compound	symmetry	theory	result
HgOTi3	Pm-3m	PBEsol	net magnetic moment μ 0.0 Bohr magnetons per atom
Li5Lu5Mg2O12	Pmma	r²SCANh	calculated smallest valence-to-conduction band separation at the same k-point 5.53 eV; volumetric mass density 6.99 g cm⁻³; decomposition energy ΔE_d (compound minus competing phases) 24 meV per atom
Ba3ZrSe5	P63/mcm	r²SCAN+rVV10	volumetric mass density 5.83 g cm⁻³; decomposition energy ΔE_d (compound minus competing phases) 109 meV per atom; energy of cohesion 4.97 eV per atom; total density of states (TDOS) at E_F 0.14 per eV per atom
GdN4NbTi	Amm2	r2SCAN	net magnetic moment μ 0.0 Bohr magnetons per atom